Within SevenNet-0 (machine-learned potential), Ba2SrTi3O9 (barium strontium titanium oxide) in P-3m1 (remark: doubtful: the cell and its end members may not have kept one structure) is found to have an energy of mixing from BaTiO3 and SrTiO3 in the Pm-3m structure of 4.863 meV/atom.